First-principles data

Crystal  Case  Theory  Remark  CTL (0/-1) referenced to the valence band edge, -2% in-plane biaxial strain on (001) [eV]
m-HfO2  pair made of La incorporated on the Hf sublattice and C incorporated on the O sublattice, in its lowest form at each charge  HSE06  the supercell may bias an open shell's anisotropy; it may have changed its form; not checked against measurements  3.446